Relaxed structures from a DFT study of W substituting for Ni at the coincidence interface of NiAl(110) with O-terminated α-quartz SiO2(0001)

They can include metastable forms and reference structures, such as a clean host or a free molecule. Learned potentials proposed many of the starting structures, and made any amorphous part.

A slab (Al92Ni91O96Si40W, net moment 1.1 μB), relaxed in r2SCAN with the first 54 atoms held:
320
Lattice="8.5906 0 0 0 20.2483 0 0 0 36.5" pbc="T T F"
Si 1.721 12.199 15.049
O 2.204 10.683 15.067
Si 1.805 7.101 15.336
Si 5.924 9.851 15.316
Si 1.688 17.089 15.341
Si 6.051 14.707 15.378
Si 6.151 19.43 15.353
Si 1.35 2.234 15.541
Si 5.831 4.633 15.468
O 5.475 0.411 16.125
O 1.165 8.38 16.137
O 6.087 8.532 16.229
O 5.422 11.062 16.289
O 6.557 13.489 16.318
O 2.344 15.921 16.283
O 1.01 3.581 16.354
O 2.326 6.003 16.386
O 5.229 15.69 16.383
O 0.728 17.831 16.438
O 6.41 18.176 16.367
O 6.87 3.853 16.504
Al 2.36 9.73 16.47
O 1.416 0.973 16.603
O 4.889 5.296 16.65
O 1.46 12.817 16.575
Al 8.49 4.444 17.481
Al 3.287 5 17.531
Al 5.874 12.322 17.498
Al 5.809 16.915 17.548
Al 3.006 16.685 17.829
Al 0.069 16.781 17.811
Al 0.117 0.612 17.944
Al 2.833 0.674 17.907
Al 5.644 0.659 17.853
Al 0.334 8.46 17.875
Al 0.188 12.48 17.932
Al 2.891 12.56 17.924
Ni 1.487 14.754 17.912
Al 5.774 8.43 17.958
Ni 4.417 14.513 18.017
Ni 7.367 14.653 18.017
Al 5.869 4.613 18.116
Ni 4.17 10.477 18.078
Ni 1.561 18.764 18.133
Ni 7.201 18.951 18.122
Ni 7.101 2.482 18.219
Ni 1.925 3.15 18.195
Ni 1.363 6.28 18.234
Ni 4.206 18.799 18.171
Ni 4.3 2.659 18.31
Ni 7.466 6.517 18.319
Ni 7.521 10.481 18.267
Ni 2.962 8.428 18.371
Ni 1.549 10.507 18.466
O 3.62 18.617 6.502
O 4.515 12.816 6.594
O 8.094 16.005 6.606
O 0.291 10.149 6.721
O 0.007 0.394 6.843
O 4.614 2.853 6.846
O 8.557 5.291 6.85
O 4.348 7.269 6.87
O 5.252 11.876 7.679
O 0.923 4.361 7.766
O 5.014 16.924 7.787
O 0.911 19.725 7.815
O 5.273 1.829 7.908
O 0.965 9.304 7.919
Si 7.527 16.323 8.05
Si 3.85 18.122 8.015
O 5.217 6.63 8.07
Si 4.05 12.869 8.143
Si 8.335 10.338 8.232
O 6.293 17.475 8.171
Si 8.287 0.369 8.429
Si 4.067 2.819 8.366
Si 8.296 5.2 8.44
Si 3.971 7.627 8.402
O 2.629 12.287 8.579
O 6.916 9.771 8.678
O 6.962 14.954 8.743
O 2.581 17.402 8.698
O 2.621 2.279 8.757
O 7.056 4.423 9.072
O 2.668 7.041 9.105
O 4.365 9.041 9.065
O 0.115 11.644 9.105
O 4.423 14.1 9.107
O 8.554 17.044 9.09
O 4.404 19.228 9.07
O 7.016 19.919 9.059
O 0.129 1.6 9.385
O 4.447 3.979 9.425
O 0.092 6.423 9.421
Si 5.734 9.573 9.749
Si 1.529 12.128 9.747
Si 5.807 14.618 9.796
Si 1.383 17.335 9.763
Si 5.695 19.638 9.929
Si 1.565 2.074 9.953
Si 5.846 4.386 10.13
Si 1.427 6.998 10.13
O 5.403 10.953 10.513
O 1.347 13.518 10.525
O 1.288 18.725 10.61
O 5.352 0.792 10.682
O 1.101 8.476 10.689
O 5.47 15.913 10.69
O 1.327 3.461 10.762
O 5.669 5.838 10.816
O 6.234 8.461 10.813
O 2.006 10.986 10.79
O 6.306 13.432 10.78
O 1.713 16.149 10.815
O 2.147 0.959 10.963
O 5.999 18.515 11.058
O 6.157 3.274 11.268
O 1.823 5.999 11.356
Si 1.654 9.666 11.636
Si 5.829 12.111 11.555
Si 1.589 14.736 11.551
Si 6.063 7.13 11.69
Si 5.787 17.074 11.747
Si 1.778 19.813 11.689
Si 5.725 1.824 11.849
Si 1.515 4.524 11.953
O 3.014 9.156 12.33
O 2.978 14.537 12.372
O 7.461 6.893 12.469
O 7.064 11.631 12.46
O 4.531 12.421 12.476
O 0.285 14.746 12.534
O 3.07 19.316 12.512
O 7.15 16.767 12.577
O 4.382 2.006 12.743
O 0.517 10.003 12.728
O 4.487 17.105 12.73
O 0.581 20.116 12.73
O 6.929 1.279 12.766
O 0.125 4.592 12.814
O 4.872 7.339 12.763
O 2.749 4.112 12.925
Si 3.886 13.626 13.338
Si 3.948 8.473 13.431
Si 8.174 15.881 13.443
Si 8.121 11.024 13.493
Si 3.876 18.369 13.533
Si 8.121 0.66 13.641
Si 8.047 5.869 13.561
Si 3.683 3.058 13.72
O 0.822 16.733 14.042
O 4.851 9.607 14.132
O 5.102 14.36 14.113
O 5.176 19.107 14.118
O 0.359 12.251 14.18
O 0.23 1.899 14.435
O 0.664 6.548 14.374
O 4.873 3.827 14.499
O 2.901 13.115 14.5
O 6.825 5.527 14.576
O 3.068 7.731 14.57
O 7.354 10.219 14.66
O 7.588 19.859 14.745
O 2.796 2.309 14.84
O 7.402 15.331 14.755
O 2.925 17.975 14.787
Ni 7.176 16.692 19.716
Ni 4.486 12.617 19.756
Ni 7.214 12.613 19.832
Ni 1.524 16.65 19.846
Ni 4.453 16.678 19.783
Ni 7.222 0.533 19.929
Al 0.12 14.62 19.903
Al 2.964 14.634 19.871
Al 5.853 14.646 19.9
Ni 1.517 0.439 19.99
Ni 4.36 0.492 19.991
Al 0.158 2.541 19.963
Ni 7.338 4.529 20.024
Ni 4.303 4.555 20.022
Al 5.812 6.528 20.04
Al 2.991 6.61 20.007
Ni 7.274 8.546 19.993
Al 5.834 10.587 19.98
Ni 1.552 12.587 20.023
Al 0.062 18.698 19.987
Al 5.801 18.743 19.991
Al 5.796 2.544 20.131
Ni 1.559 4.578 20.139
Ni 4.517 8.578 20.126
Al 2.919 18.689 20.058
Al 2.914 2.481 20.178
Al 0.157 6.569 20.218
Ni 1.479 8.593 20.243
Al 0.075 10.594 20.237
Al 3.067 10.56 20.166
Ni 1.544 14.631 21.888
Ni 7.242 14.638 21.923
Ni 4.418 14.663 21.89
Al 0.066 16.653 21.897
Al 2.974 16.654 21.905
Al 5.839 16.672 21.911
Al 0.078 0.473 22.005
Al 2.948 0.457 22.048
Al 5.821 0.474 22.02
Ni 7.282 2.497 22.033
Al 0.078 12.636 22.014
Al 3.024 12.636 21.989
Al 5.817 12.635 21.952
Ni 1.486 18.679 22.014
Ni 4.406 18.673 21.998
Ni 7.245 18.696 22.012
Ni 1.486 2.494 22.09
Ni 4.389 2.498 22.095
Al 0.106 4.525 22.114
Al 2.965 4.53 22.125
Al 5.829 4.52 22.072
Ni 4.409 6.537 22.058
Ni 7.233 6.524 22.096
Ni 1.589 6.561 22.139
Al 3.004 8.569 22.126
Al 5.861 8.559 22.1
Ni 1.579 10.613 22.123
Ni 4.454 10.593 22.116
Ni 7.197 10.619 22.107
Al 0.076 8.574 22.15
Al 0.104 14.64 23.948
Al 2.97 14.647 23.942
Ni 1.532 16.663 23.905
Ni 1.512 0.489 24.049
Ni 4.405 0.473 24.049
Ni 7.246 0.47 24.05
Ni 1.567 12.611 24.021
Ni 7.214 12.627 24.043
Al 5.819 14.655 23.959
Ni 4.405 16.684 23.976
Ni 7.236 16.667 23.998
Al 0.093 18.694 24.021
Al 2.947 18.696 24.006
Al 5.822 18.691 24.031
Al 0.085 2.506 24.106
Al 2.956 2.501 24.098
Al 5.838 2.49 24.103
Ni 1.532 4.538 24.148
Ni 4.418 4.508 24.139
Ni 7.249 4.529 24.143
Al 5.829 6.54 24.144
Al 0.103 6.552 24.132
Ni 1.55 8.585 24.135
Ni 4.417 8.562 24.139
Ni 7.253 8.581 24.128
Al 0.098 10.607 24.088
Al 2.987 10.599 24.103
Al 5.834 10.606 24.128
Ni 4.419 12.621 24.082
Al 2.989 6.542 24.152
Ni 4.351 14.679 25.949
Al 0.175 16.655 25.926
Al 2.955 0.468 26.046
Al 0.097 12.625 25.987
Ni 1.545 14.617 25.972
Ni 7.285 14.665 25.95
Al 2.911 16.669 25.96
Ni 4.334 18.684 26.008
Ni 7.294 18.657 26.028
Al 5.827 0.405 26.099
Al 0.103 0.478 26.053
Ni 1.551 2.493 26.111
Ni 4.396 2.483 26.129
Ni 7.239 2.481 26.126
Al 0.109 8.596 26.138
Al 2.968 8.571 26.138
Al 5.839 8.576 26.143
Ni 1.541 10.604 26.099
Ni 4.403 10.597 26.097
Ni 7.258 10.618 26.104
Al 3 12.621 26.103
Al 5.786 16.657 26.09
Ni 1.531 18.709 26.056
Al 0.101 4.497 26.156
Al 2.975 4.524 26.152
Al 5.831 4.528 26.188
Ni 1.504 6.549 26.193
Ni 4.4 6.558 26.188
Ni 7.31 6.564 26.185
Al 5.775 12.705 26.201
Ni 1.484 12.636 27.921
Ni 7.351 12.61 27.936
Ni 4.185 16.578 27.945
Ni 7.457 16.652 27.854
Ni 1.556 0.442 27.98
Ni 4.353 0.439 28.017
Ni 7.295 0.476 28.016
Ni 5.87 14.747 27.956
Ni 1.49 16.669 28.03
Ni 5.788 18.522 27.966
Ni 1.548 4.48 28.086
Ni 1.531 8.588 28.096
Ni 7.299 8.6 28.09
Ni 4.379 8.685 28.052
Al 5.856 10.649 28.142
Al 0.075 14.59 28.059
Al 2.987 14.564 28.077
Al 0.069 18.752 28.101
Al 2.969 2.442 28.242
Al 5.811 2.424 28.184
Al 0.123 2.452 28.227
Ni 4.371 4.512 28.17
Ni 7.29 4.468 28.18
Al 5.833 6.635 28.223
Al 0.118 10.652 28.223
Al 2.953 10.688 28.157
Al 3.019 18.665 28.163
W 0.112 6.468 28.307
Al 2.956 6.564 28.295
Al 5.862 16.712 29.573
Al 5.851 19.976 29.701
Al 5.86 4.549 30.009
Al 8.585 16.668 29.952
Al 0.114 8.36 30.051

A slab (Al92Ni91O96Si40W, net moment 2.4 μB), relaxed in r2SCAN with the first 54 atoms held:
320
Lattice="8.5906 0 0 0 20.2483 0 0 0 36.5" pbc="T T F"
Si 1.721 12.199 15.049
O 2.204 10.683 15.067
Si 1.805 7.101 15.336
Si 5.924 9.851 15.316
Si 1.688 17.089 15.341
Si 6.051 14.707 15.378
Si 6.151 19.43 15.353
Si 1.35 2.234 15.541
Si 5.831 4.633 15.468
O 5.475 0.411 16.125
O 1.165 8.38 16.137
O 6.087 8.532 16.229
O 5.422 11.062 16.289
O 6.557 13.489 16.318
O 2.344 15.921 16.283
O 1.01 3.581 16.354
O 2.326 6.003 16.386
O 5.229 15.69 16.383
O 0.728 17.831 16.438
O 6.41 18.176 16.367
O 6.87 3.853 16.504
Al 2.36 9.73 16.47
O 1.416 0.973 16.603
O 4.889 5.296 16.65
O 1.46 12.817 16.575
Al 8.49 4.444 17.481
Al 3.287 5 17.531
Al 5.874 12.322 17.498
Al 5.809 16.915 17.548
Al 3.006 16.685 17.829
Al 0.069 16.781 17.811
Al 0.117 0.612 17.944
Al 2.833 0.674 17.907
Al 5.644 0.659 17.853
Al 0.334 8.46 17.875
Al 0.188 12.48 17.932
Al 2.891 12.56 17.924
Ni 1.487 14.754 17.912
Al 5.774 8.43 17.958
Ni 4.417 14.513 18.017
Ni 7.367 14.653 18.017
Al 5.869 4.613 18.116
Ni 4.17 10.477 18.078
Ni 1.561 18.764 18.133
Ni 7.201 18.951 18.122
Ni 7.101 2.482 18.219
Ni 1.925 3.15 18.195
Ni 1.363 6.28 18.234
Ni 4.206 18.799 18.171
Ni 4.3 2.659 18.31
Ni 7.466 6.517 18.319
Ni 7.521 10.481 18.267
Ni 2.962 8.428 18.371
Ni 1.549 10.507 18.466
O 3.619 18.617 6.502
O 4.514 12.818 6.594
O 8.094 16.003 6.606
O 0.29 10.149 6.721
O 0.008 0.393 6.843
O 4.614 2.854 6.846
O 8.556 5.292 6.85
O 4.348 7.269 6.87
O 5.251 11.876 7.677
O 0.922 4.362 7.765
O 5.014 16.923 7.787
O 0.912 19.725 7.816
O 5.272 1.83 7.908
O 0.965 9.304 7.918
Si 3.85 18.122 8.015
O 5.217 6.63 8.069
Si 4.05 12.87 8.143
Si 7.527 16.322 8.05
Si 8.335 10.337 8.232
O 6.293 17.475 8.17
Si 8.288 0.368 8.43
Si 4.067 2.82 8.366
Si 8.296 5.2 8.44
Si 3.971 7.627 8.402
O 2.628 12.287 8.579
O 6.916 9.771 8.678
O 6.962 14.954 8.744
O 2.581 17.401 8.699
O 2.621 2.279 8.757
O 7.056 4.423 9.072
O 2.669 7.04 9.105
O 4.365 9.04 9.066
O 0.115 11.644 9.105
O 4.423 14.1 9.107
O 8.554 17.044 9.089
O 4.404 19.228 9.069
O 7.017 19.918 9.059
O 0.129 1.6 9.385
O 4.447 3.979 9.425
O 0.092 6.423 9.422
Si 5.734 9.573 9.749
Si 1.528 12.128 9.747
Si 5.807 14.618 9.796
Si 1.383 17.335 9.763
Si 5.695 19.638 9.929
Si 1.565 2.074 9.953
Si 5.846 4.386 10.131
Si 1.427 6.998 10.13
O 5.403 10.953 10.513
O 1.347 13.518 10.524
O 1.288 18.725 10.61
O 5.352 0.792 10.682
O 1.102 8.476 10.689
O 5.469 15.914 10.69
O 1.327 3.461 10.762
O 5.669 5.838 10.816
O 6.234 8.461 10.814
O 2.006 10.987 10.79
O 6.306 13.433 10.781
O 1.713 16.149 10.815
O 2.147 0.959 10.963
O 5.999 18.516 11.059
O 6.157 3.274 11.268
O 1.823 5.999 11.356
Si 1.655 9.666 11.635
Si 5.829 12.111 11.556
Si 1.589 14.736 11.551
Si 6.063 7.13 11.69
Si 5.787 17.074 11.747
Si 1.778 19.813 11.689
Si 5.725 1.824 11.849
Si 1.515 4.524 11.953
O 3.014 9.157 12.33
O 2.978 14.536 12.371
O 7.461 6.893 12.469
O 7.064 11.631 12.46
O 4.531 12.421 12.477
O 0.285 14.746 12.534
O 3.07 19.315 12.512
O 7.15 16.767 12.577
O 4.382 2.006 12.743
O 0.517 10.003 12.728
O 4.487 17.105 12.731
O 0.581 20.116 12.73
O 6.929 1.279 12.766
O 0.125 4.592 12.815
O 4.872 7.339 12.763
O 2.749 4.112 12.926
Si 3.886 13.626 13.338
Si 3.948 8.473 13.431
Si 8.174 15.881 13.443
Si 8.122 11.023 13.493
Si 3.876 18.369 13.533
Si 8.121 0.66 13.641
Si 8.047 5.869 13.561
Si 3.683 3.058 13.719
O 0.822 16.733 14.042
O 4.851 9.607 14.132
O 5.102 14.36 14.113
O 5.176 19.107 14.118
O 0.358 12.251 14.18
O 0.23 1.899 14.435
O 0.664 6.548 14.374
O 4.874 3.826 14.5
O 2.901 13.115 14.5
O 6.825 5.526 14.576
O 3.068 7.731 14.569
O 7.354 10.218 14.66
O 7.588 19.859 14.744
O 2.796 2.309 14.84
O 7.402 15.331 14.755
O 2.925 17.975 14.787
Ni 7.178 16.687 19.72
Ni 4.478 12.616 19.771
Ni 7.212 12.616 19.822
Ni 1.524 16.651 19.847
Ni 4.454 16.679 19.78
Ni 7.222 0.533 19.931
Al 0.121 14.619 19.902
Al 2.962 14.636 19.871
Al 5.851 14.644 19.897
Ni 1.516 0.438 19.99
Ni 4.36 0.491 19.995
Al 0.159 2.539 19.962
Ni 7.34 4.527 20.02
Ni 4.295 4.555 20.009
Al 5.81 6.529 20.035
Al 2.989 6.614 20.006
Ni 7.27 8.547 20.003
Al 5.836 10.589 19.981
Ni 1.552 12.589 20.019
Al 0.062 18.699 19.987
Al 5.802 18.742 19.992
Al 5.794 2.542 20.129
Ni 1.558 4.578 20.134
Ni 4.519 8.581 20.13
Al 2.919 18.689 20.058
Al 2.913 2.478 20.179
Al 0.155 6.571 20.216
Ni 1.477 8.593 20.248
Al 0.075 10.594 20.237
Al 3.06 10.556 20.169
Ni 1.545 14.632 21.887
Ni 7.241 14.644 21.916
Ni 4.417 14.656 21.887
Al 0.068 16.654 21.898
Al 2.976 16.654 21.905
Al 5.836 16.673 21.91
Al 0.076 0.475 22.009
Al 5.827 0.474 22.027
Ni 7.28 2.499 22.027
Ni 4.411 6.541 22.046
Al 0.077 12.637 22.011
Al 3.018 12.631 21.994
Al 5.821 12.634 21.951
Ni 1.486 18.681 22.015
Ni 4.406 18.676 21.996
Ni 7.248 18.692 22.009
Al 2.946 0.46 22.052
Ni 1.483 2.499 22.092
Ni 4.392 2.495 22.094
Al 0.106 4.527 22.103
Al 2.971 4.53 22.116
Al 5.821 4.52 22.059
Ni 7.226 6.522 22.091
Ni 1.585 6.559 22.133
Al 2.999 8.569 22.133
Al 5.864 8.56 22.113
Ni 1.565 10.603 22.136
Ni 4.458 10.596 22.11
Ni 7.201 10.621 22.109
Al 0.069 8.57 22.16
Al 0.103 14.642 23.944
Al 2.969 14.646 23.941
Ni 1.534 16.669 23.91
Ni 1.558 12.606 24.023
Ni 7.215 12.626 24.037
Al 5.819 14.655 23.954
Ni 4.407 16.683 23.973
Ni 7.235 16.671 23.999
Al 0.091 18.7 24.023
Al 2.953 18.7 24.004
Al 5.824 18.697 24.027
Ni 1.508 0.49 24.053
Ni 4.407 0.483 24.055
Ni 7.254 0.491 24.075
Al 0.084 2.512 24.107
Al 2.955 2.502 24.096
Al 5.845 2.496 24.109
Ni 1.535 4.541 24.127
Ni 4.43 4.503 24.133
Ni 7.242 4.53 24.108
Al 0.087 6.549 24.131
Al 2.999 6.543 24.128
Al 5.822 6.537 24.147
Ni 4.42 8.562 24.137
Al 0.09 10.598 24.1
Al 2.986 10.597 24.102
Al 5.838 10.601 24.129
Ni 4.423 12.616 24.086
Ni 1.528 8.578 24.157
Ni 7.261 8.556 24.18
Ni 4.353 14.682 25.945
Ni 7.284 14.671 25.944
Al 0.177 16.657 25.927
Al 2.961 0.469 26.043
Al 0.087 12.63 25.986
Ni 1.544 14.619 25.97
Al 2.916 16.671 25.959
Ni 1.539 18.708 26.05
Ni 4.344 18.691 26.006
Ni 7.289 18.655 26.027
Al 5.828 0.415 26.097
Al 0.106 0.472 26.073
Ni 1.535 2.484 26.111
Ni 4.398 2.477 26.122
Al 0.12 4.535 26.111
Al 2.959 4.512 26.133
Ni 1.569 6.564 26.087
Al 2.977 8.595 26.124
Ni 1.531 10.617 26.097
Ni 4.404 10.613 26.093
Ni 7.262 10.606 26.111
Al 2.995 12.628 26.094
Al 5.786 16.658 26.087
Ni 7.265 2.497 26.161
Al 5.822 4.523 26.19
Ni 4.37 6.564 26.188
Ni 7.22 6.553 26.196
Al 0.113 8.552 26.206
Al 5.811 8.585 26.156
Al 5.778 12.704 26.201
Ni 7.348 12.622 27.937
Ni 1.476 12.653 27.918
Ni 4.184 16.572 27.945
Ni 7.457 16.658 27.853
Ni 1.594 0.422 27.978
Ni 7.255 0.432 28.018
Ni 4.374 0.471 28.026
Ni 5.871 14.747 27.951
Ni 1.496 16.669 28.031
Ni 5.783 18.513 27.967
Ni 1.529 4.454 28.087
Ni 4.295 4.572 28.125
Ni 0.207 6.564 28.104
Ni 7.233 8.646 28.104
Ni 1.631 8.732 28.101
Ni 4.35 8.702 28.075
Al 0.071 14.598 28.059
Al 2.993 14.558 28.076
Al 0.084 18.752 28.096
Al 2.973 2.472 28.229
Al 5.827 2.472 28.215
Al 0.106 10.666 28.222
Al 5.851 10.655 28.162
Al 2.98 10.754 28.166
Al 3.042 18.666 28.165
Al 0.159 2.361 28.285
W 7.409 4.617 28.347
Al 2.826 6.586 28.262
Al 5.772 6.699 28.289
Al 5.862 16.7 29.574
Al 5.813 19.934 29.723
Al 0.147 8.066 29.796
Al 8.585 16.676 29.953
Al 5.566 4.552 30.086

A slab (Al92Ni91O96Si40W, net moment 2.6 μB), relaxed in r2SCAN with the first 54 atoms held:
320
Lattice="8.5906 0 0 0 20.2483 0 0 0 36.5" pbc="T T F"
Si 1.721 12.199 15.049
O 2.204 10.683 15.067
Si 1.805 7.101 15.336
Si 5.924 9.851 15.316
Si 1.688 17.089 15.341
Si 6.051 14.707 15.378
Si 6.151 19.43 15.353
Si 1.35 2.234 15.541
Si 5.831 4.633 15.468
O 5.475 0.411 16.125
O 1.165 8.38 16.137
O 6.087 8.532 16.229
O 5.422 11.062 16.289
O 6.557 13.489 16.318
O 2.344 15.921 16.283
O 1.01 3.581 16.354
O 2.326 6.003 16.386
O 5.229 15.69 16.383
O 0.728 17.831 16.438
O 6.41 18.176 16.367
O 6.87 3.853 16.504
Al 2.36 9.73 16.47
O 1.416 0.973 16.603
O 4.889 5.296 16.65
O 1.46 12.817 16.575
Al 8.49 4.444 17.481
Al 3.287 5 17.531
Al 5.874 12.322 17.498
Al 5.809 16.915 17.548
Al 3.006 16.685 17.829
Al 0.069 16.781 17.811
Al 0.117 0.612 17.944
Al 2.833 0.674 17.907
Al 5.644 0.659 17.853
Al 0.334 8.46 17.875
Al 0.188 12.48 17.932
Al 2.891 12.56 17.924
Ni 1.487 14.754 17.912
Al 5.774 8.43 17.958
Ni 4.417 14.513 18.017
Ni 7.367 14.653 18.017
Al 5.869 4.613 18.116
Ni 4.17 10.477 18.078
Ni 1.561 18.764 18.133
Ni 7.201 18.951 18.122
Ni 7.101 2.482 18.219
Ni 1.925 3.15 18.195
Ni 1.363 6.28 18.234
Ni 4.206 18.799 18.171
Ni 4.3 2.659 18.31
Ni 7.466 6.517 18.319
Ni 7.521 10.481 18.267
Ni 2.962 8.428 18.371
Ni 1.549 10.507 18.466
O 3.618 18.616 6.503
O 4.514 12.816 6.594
O 8.094 16.003 6.606
O 0.291 10.148 6.721
O 0.008 0.393 6.843
O 4.615 2.853 6.846
O 8.556 5.293 6.85
O 4.348 7.269 6.87
O 5.251 11.876 7.678
O 0.922 4.363 7.765
O 5.014 16.923 7.787
O 0.912 19.724 7.816
O 5.273 1.829 7.909
O 0.965 9.303 7.919
Si 3.85 18.122 8.016
O 5.218 6.63 8.068
Si 4.05 12.869 8.143
Si 7.527 16.322 8.05
Si 8.335 10.337 8.232
O 6.293 17.475 8.169
Si 8.288 0.368 8.43
Si 4.067 2.82 8.366
Si 8.296 5.201 8.441
Si 3.971 7.626 8.402
O 2.628 12.287 8.579
O 6.915 9.772 8.676
O 6.962 14.954 8.744
O 2.582 17.401 8.701
O 2.621 2.28 8.757
O 7.057 4.422 9.073
O 2.67 7.038 9.106
O 4.365 9.04 9.066
O 0.115 11.644 9.105
O 4.423 14.1 9.106
O 8.555 17.044 9.089
O 4.405 19.229 9.068
O 7.018 19.918 9.059
O 0.129 1.6 9.385
O 4.448 3.98 9.425
O 0.093 6.423 9.422
Si 5.734 9.573 9.748
Si 1.528 12.129 9.747
Si 5.806 14.618 9.796
Si 1.383 17.335 9.764
Si 5.696 19.638 9.929
Si 1.565 2.075 9.953
Si 5.846 4.386 10.131
Si 1.427 6.998 10.13
O 5.403 10.952 10.513
O 1.347 13.519 10.524
O 1.288 18.726 10.61
O 5.352 0.792 10.682
O 1.103 8.477 10.688
O 5.469 15.913 10.69
O 1.328 3.461 10.763
O 5.669 5.838 10.816
O 6.235 8.461 10.813
O 2.006 10.987 10.79
O 6.305 13.432 10.78
O 1.712 16.15 10.817
O 2.148 0.959 10.963
O 5.998 18.515 11.058
O 6.157 3.274 11.268
O 1.823 5.999 11.357
Si 1.655 9.667 11.635
Si 5.829 12.111 11.556
Si 1.589 14.736 11.552
Si 6.063 7.13 11.689
Si 5.787 17.074 11.747
Si 1.778 19.814 11.689
Si 5.725 1.824 11.849
Si 1.516 4.524 11.954
O 3.014 9.157 12.33
O 2.978 14.536 12.371
O 7.461 6.893 12.469
O 7.064 11.631 12.46
O 4.531 12.421 12.476
O 0.286 14.745 12.535
O 3.071 19.315 12.512
O 7.151 16.766 12.576
O 4.382 2.006 12.743
O 0.517 10.003 12.728
O 4.487 17.105 12.731
O 0.581 20.117 12.73
O 6.929 1.28 12.766
O 0.125 4.592 12.815
O 4.872 7.34 12.762
O 2.749 4.113 12.926
Si 3.886 13.626 13.338
Si 3.948 8.473 13.431
Si 8.174 15.881 13.443
Si 8.122 11.023 13.493
Si 3.876 18.368 13.533
Si 8.121 0.66 13.641
Si 8.047 5.869 13.561
Si 3.683 3.058 13.72
O 0.822 16.733 14.042
O 4.851 9.607 14.132
O 5.102 14.36 14.113
O 5.176 19.108 14.118
O 0.359 12.251 14.18
O 0.23 1.9 14.435
O 0.664 6.548 14.374
O 4.874 3.826 14.5
O 2.901 13.115 14.5
O 6.825 5.527 14.576
O 3.068 7.731 14.569
O 7.354 10.218 14.659
O 7.587 19.859 14.744
O 2.796 2.309 14.84
O 7.402 15.331 14.755
O 2.925 17.975 14.787
Ni 7.178 16.693 19.721
Ni 4.483 12.615 19.768
Ni 7.216 12.617 19.83
Ni 1.526 16.65 19.848
Ni 4.453 16.679 19.777
Ni 7.221 0.533 19.928
Al 0.121 14.622 19.903
Al 2.965 14.636 19.875
Al 5.852 14.646 19.904
Ni 1.515 0.442 19.985
Ni 4.358 0.493 19.993
Al 0.156 2.543 19.963
Ni 7.336 4.533 20.024
Ni 4.3 4.556 20.021
Al 5.81 6.53 20.04
Al 2.99 6.613 20.009
Ni 7.275 8.545 19.99
Al 5.841 10.59 19.981
Ni 1.552 12.591 20.019
Al 0.065 18.7 19.983
Al 5.798 18.743 19.99
Al 5.795 2.546 20.131
Ni 1.558 4.577 20.141
Ni 4.521 8.584 20.122
Al 2.917 18.69 20.058
Al 2.912 2.482 20.178
Al 0.158 6.57 20.217
Ni 1.477 8.593 20.242
Al 0.076 10.596 20.238
Al 3.061 10.559 20.166
Ni 1.542 14.63 21.891
Ni 4.414 14.663 21.898
Ni 7.253 14.654 21.925
Al 0.082 16.655 21.901
Al 2.959 16.656 21.911
Al 5.832 16.676 21.908
Al 0.075 0.476 22.004
Al 2.939 0.462 22.048
Al 5.824 0.475 22.021
Ni 7.28 2.5 22.031
Al 0.083 12.643 22.018
Al 3.02 12.636 21.993
Al 5.827 12.643 21.953
Ni 1.482 18.684 22.017
Ni 4.395 18.679 21.997
Ni 7.252 18.697 21.997
Ni 1.48 2.5 22.09
Ni 4.387 2.497 22.091
Al 0.101 4.529 22.117
Al 2.965 4.533 22.127
Al 5.827 4.521 22.077
Ni 4.41 6.545 22.056
Ni 7.232 6.526 22.091
Ni 1.587 6.559 22.139
Al 3 8.571 22.126
Al 5.87 8.566 22.099
Ni 1.572 10.61 22.131
Ni 4.462 10.603 22.101
Ni 7.209 10.633 22.116
Al 0.079 8.574 22.152
Ni 4.396 0.477 24.037
Ni 1.567 12.616 24.03
Al 0.107 14.643 23.977
Al 2.965 14.648 23.953
Al 5.833 14.658 23.953
Ni 1.521 16.659 23.965
Ni 4.368 16.684 23.951
Ni 7.267 16.663 23.965
Al 0.103 18.687 24.023
Al 2.932 18.699 24.009
Al 5.822 18.696 24.009
Ni 1.495 0.494 24.052
Ni 7.254 0.452 24.066
Al 0.076 2.511 24.105
Al 2.946 2.505 24.092
Al 5.84 2.487 24.096
Ni 4.415 4.494 24.15
Al 2.998 6.542 24.147
Al 5.821 6.538 24.136
Al 0.102 6.552 24.125
Ni 4.423 8.562 24.118
Ni 7.265 8.574 24.144
Al 0.104 10.604 24.098
Al 2.995 10.601 24.094
Al 5.843 10.604 24.12
Ni 4.425 12.623 24.073
Ni 7.233 12.634 24.055
Ni 1.523 4.542 24.155
Ni 7.25 4.528 24.163
Ni 1.544 8.581 24.158
Ni 4.377 14.678 25.927
Al 5.739 16.7 25.938
Al 2.929 0.49 26.031
Al 0.114 12.631 26.007
Ni 1.565 14.63 26.006
Ni 7.276 14.667 26
Al 0.143 16.65 26.015
Al 2.946 16.68 26.031
Ni 7.326 18.649 26
Ni 4.324 18.726 25.983
Al 5.824 0.425 26.088
Al 0.091 0.483 26.086
Ni 1.519 2.512 26.104
Ni 4.389 2.497 26.105
Ni 7.246 2.502 26.126
Ni 1.562 6.564 26.128
Ni 7.246 6.558 26.129
Al 2.994 8.579 26.131
Al 5.828 8.584 26.132
Ni 1.551 10.598 26.096
Ni 4.412 10.592 26.071
Ni 7.278 10.611 26.106
Al 3.027 12.621 26.104
Ni 1.529 18.708 26.088
Al 2.966 4.527 26.154
Al 5.817 4.53 26.186
Al 0.1 4.552 26.186
Ni 4.402 6.559 26.206
Al 0.11 8.554 26.178
Al 5.803 12.669 26.16
Ni 1.532 12.621 27.914
Ni 7.351 12.606 27.942
Ni 5.806 18.691 27.901
Ni 1.559 0.463 27.99
Ni 7.234 0.515 28.043
Ni 4.308 0.564 27.968
Ni 5.755 14.502 27.959
Ni 4.366 16.606 28.044
Ni 1.541 16.687 28.045
Ni 1.551 4.494 28.073
Ni 0.111 6.484 28.105
Ni 1.577 8.635 28.084
Ni 4.398 8.665 28.064
Ni 7.247 8.665 28.083
Al 5.846 10.66 28.148
Al 3.05 14.606 28.081
W 7.079 16.547 28.099
Al 0.038 18.773 28.149
Al 0.103 2.47 28.227
Al 2.946 2.524 28.239
Al 5.802 2.479 28.179
Ni 7.251 4.497 28.156
Ni 4.362 4.599 28.172
Al 5.915 6.66 28.224
Al 0.135 10.662 28.213
Al 2.977 10.665 28.161
Al 0.166 14.533 28.173
Al 3.079 18.692 28.167
Al 2.876 6.592 28.271
Al 0.103 8.012 29.789
Al 5.643 20.109 29.771
Al 5.827 4.568 30.005
Al 0.126 16.667 29.993
Al 5.603 17.49 29.985
